r2SCAN run on trigonal Ta4Au2C3(0001) surface (space group P-3m1, No. 164) finished: surface energy = 1.23 J m⁻²
r2SCAN run on tetragonal AgZn2AlS4(101) surface (space group I-42m, No. 121) (remark: may be polar) finished: surface energy = 0.79 J m⁻²
r2SCAN run on LaRu2ZnP (space group P4/nmm), (001) surface finished: surface energy = 1.42 J m⁻²
r2SCAN+rVV10 run on monoclinic AuRuTe4(111) surface (space group P2/m, No. 10) finished: surface energy = 0.63 J m⁻²